## As2 Ba1 Co1 Fe1 (space group I-4m2, No. 119), biaxial ε∥ = -2.4%, (100) plane
DFT-PBE results
calculated energy gap: 0.00 eV

## As4 Cd1 S1 Y4 (space group R3m, No. 160)
PET-OMat-S (machine-learned potential) results
remark: without LO-TO splitting
highest optical phonon frequency at Γ: 307 cm-1

## P6 Ta5 (space group P63/mcm, No. 193)
PET-OMAD-S (machine-learned potential) results
volume per atom: 16.1 A^3/atom

## Se3 Te1 Zn4 (space group P3m1, No. 156)
DFT (LDA) results
elastic stiffness c13: 38.04 GPa
elastic stiffness c33: 128.1 GPa
elastic stiffness c44: 23.76 GPa
Poisson's ratio (Hill): 0.308
aggregate compressional wave velocity VP: 4.316 km/s
speed of sound (shear waves, polycrystal): 2.273 km/s